Calculations on an O atom (bonded to 1 In and 2 Ga at 1.90 to 2.11 Å) in amorphous InGaZnO4 (cooled at 3 K/ps) (defect-free, quenched sample 1) with r2SCAN with semicore states (remark: such values missed their lab check; a learned potential made the glass) yield a quadrupole coupling C_Q of ¹⁷O of 4.06 MHz.